{"formula": "splitting of chemisorbed AlHF into adsorbed AlH and a fluorine adatom on Al-terminated Al₃Ta(110)", "xc": "harmonic transition-state theory on RPBE//rev-vdW-DF2", "log10 of the forward rate constant in s⁻¹ (200 °C)": 7.1, "log10 of the forward rate constant in s⁻¹ (300 °C)": 8.2, "log10 of the forward rate constant in s⁻¹ (400 °C)": 8.9, "log10 of the backward rate constant in s⁻¹ (300 °C, per site at unit coverages)": 12.9}
{"formula": "Os2Al3-type Ru2Al3(110) / 4 atomic planes of hcp Ru(0001) / Os2Al3-type Ru2Al3(110) junction", "case": "bottom layer first, near-coincidence cell with 3, 15 and 3 surface unit cells, strain no more than 2.3%, twist angles between neighbouring crystals' close-packed directions θ1 = 25°, θ2 = 25°", "xc": "r²SCAN", "remark": "an idealized interface", "interlayer spacing (between the Ru and the upper Ru2Al3) [Å]": 2.31, "shortest Ru-Al distance (between the Ru and the upper Ru2Al3) [Å]": 2.46, "shortest Ru-Ru distance (between the Ru and the upper Ru2Al3) [Å]": 2.51}
{"formula": "amorphous InGaZnO4 (cooled at 270 K/ps)", "case": "O atom (bonded to 3 In and 1 Zn; 2.64 Å from the defect) at interstitial H (charge -1; as H on metal; nearest metals In at 1.8 Å, Zn at 2.1 Å, In at 2.8 Å, Ga at 3.1 Å and Zn at 3.3 Å)", "xc": "r²SCAN", "remark": "not checked against measurements; a learned potential made the glass; usually not the lowest form at this charge; includes a lasting rearrangement of the glass; without the cell's charged background, about 0.2 eV higher per unit of positive charge; with the core hole its sign may differ", "initial-state O 1s binding-energy shift (relative to its element's mean in the defect-free film) [eV]": -0.40, "initial-state O 1s binding-energy shift (relative to the same atom without the defect) [eV]": -0.20}
{"formula": "hydrogen-passivated Si₀.₅Ge₀.₅(100)-2×1 surface with a single H bonded to every dimer atom", "case": "etch step (*Ge)2SiH2 → the surface without it + SiH2(g) (SiH2 leaving; once the site has reacted with 1 H2), at the Si atom initially bonded to two H (1.49, 1.49 Å) and two Ge (2.38, 2.38 Å), 2.38 Å bond cleaved, 1.22 nm² surface cell", "xc": "rev-vdW-DF2//r2SCAN+rVV10", "remark": "r2SCAN+rVV10 missed its lab check on desorption; one random arrangement of the alloy", "reaction energy (to the separated products) [eV]": 3.82}
{"formula": "the gas-phase reaction Si(OCH3)3(CH2CH2CH3) + HOSiH2OSiH2OH → Si(OCH3)2(CH2CH2CH3)(OSiH2OSiH2OH) + CH3OH", "case": "path: proton relay through the neighboring OH; second reactant: a molecular model of a pair of neighbouring silanols; surface modeled: silica", "xc": "r2SCAN-D4//ωB97X-D3(BJ)", "remark": "not checked against measurements; the direct proton transfer may be lower", "activation enthalpy at 298 K (from separated reactants, singlet path) [kJ/mol]": 53.7}
{"formula": "conversion of adsorbed Ru(acac)2 and adsorbed O to adsorbed Ru(CH₃C(O)CHC(CH₂)O)(acac) and adsorbed OH on Ru(10-11)", "case": "acac: acetylacetonate", "xc": "r2SCAN+rVV10//rev-vdW-DF2", "remark": "this method puts whole depositions too far uphill", "reaction energy (each species adsorbed separately) [eV]": -0.34}
{"formula": "amorphous In-Ga-Zn-O (In:Ga:Zn = 1:3:2)", "case": "O atom (bonded to 1 In, 1 Ga and 1 Zn; 3.36 Å from the defect) at interstitial H (charge -1; as H on metal; nearest metals Ga at 1.6 Å, Zn at 2.0 Å, Ga at 2.6 Å, Ga at 2.9 Å and Ga at 3.0 Å)", "xc": "LAK on r2SCAN geometries", "remark": "such values missed their lab check; a learned potential made the glass; usually not the lowest form at this charge", "quadrupole coupling C_Q of ¹⁷O [MHz]": 4.35}
{"formula": "amorphous-phase Si₃N₄", "case": "one Ar atom, guest at the saddle point, in the migration bottleneck of one glass model, centred 1.92 Å from the nearest atom before gas insertion, tightest contact Ar to N 2.36 Å", "xc": "r2SCAN+rVV10", "remark": "a learned potential made the glass; bonds of the glass change; the gas only turns or shifts at the saddle; counted from a lower form of the glass; a lower path may be missing", "Bader charge of Ar [e]": -0.12, "largest displacement of an atom of the glass [Å]": 1.21, "strain energy of the glass [eV]": 3.51}